Calculations on the Ga_{Al}–Zn_{Al} complex in w-AlN (charge 0, spin 1/2, about Cs symmetry, nucleus: N with 2 Al at 1.85 Å, 1 Ga at 1.95 Å and 1 Zn at 1.96 Å, 3.23 Å from the atom with the most spin) with DFT-HSE06 yield an isotropic hyperfine parameter A_iso of ¹⁴N of 3.68 MHz, a nitrogen-14 anisotropic hyperfine parameter (A∥ − a)/2 of 3.99 MHz, a ¹⁴N NQCC of 1.51 MHz, a quadrupole asymmetry parameter of 0.69, a local spin population from Voronoi analysis of 0.075 electrons and a s-projected spin magnetization within the atom's PAW sphere of 0.002 electrons.